Calculated properties

triclinic CoSb<sub>2</sub>F<sub>12</sub> [No. 2], two-dimensional crystal, 2L / GAM / largest spin moment on one atom: 2.730 μB
Sc<sub>2</sub>Co<sub>3</sub>Al, (10-10) slab, ~9 Å thick, indexed on the ordered crystal's axes / DFT (PBEsol) / lattice constant a: 5.008 Å / lattice constant b: 7.548 Å / mean distance to the nearest neighbour: 2.445 Å / height between the outermost atoms: 7.294 Å
rhombohedral AuCoS<sub>2</sub> [No. 166], (11-20)-oriented surface, t<sub>film</sub> = 10.0 Å / r2SCAN meta-GGA / ionization potential: 5.76 eV
orthorhombic WNi<sub>2</sub> [No. 71], (110)-oriented surface, t<sub>film</sub> = 10.6 Å / WC (remark: doubtful: it includes the strain energy of another functional's geometry) / surface energy: 2.69 J/m²